{"compound": "rhombohedral CrIn2S6Sc", "space_group": "R3, No. 146", "method": "r2SCAN", "maximum site-projected spin moment [Bohr magnetons]": 2.864}
{"compound": "hexagonal CN4Nb3Ta2", "space_group": "P-6m2, No. 187", "system": "O at the N position (next to 3 Nb and 3 Ta), site fraction 1/16", "method": "r2SCAN", "ΔE_sub [eV]": -1.75}
{"compound": "Ge3Se2Te", "space_group": "P21/m", "system": "(010) surface, 10.1 Å film", "method": "r2SCAN", "remark": "doubtful: it includes the strain energy of another functional's geometry", "surface energy per unit area [J m-2]": 0.24}
{"compound": "orthorhombic CoPS", "space_group": "Pca2_1, No. 29", "method": "r2SCAN", "computed minimum direct energy gap [eV]": 1.827}